| Formula | System | Method | Remark | Quadrupole coupling eQVzz/h of ¹¹B [MHz] | Net spin on the atom (in its Voronoi cell) [electrons] |
|---|---|---|---|---|---|
| c-BN | nearest-neighbor v$_{N}$–S$_{N}$ pair, charge +1, spin 1/2, about Cs symmetry, nucleus: B with 3 N at 1.50 to 1.55 Å, with the most spin, mean of 2 alike | r2SCAN on HSE06 geometries | a lower, rearranged state exists | 1.66 | 0.254 |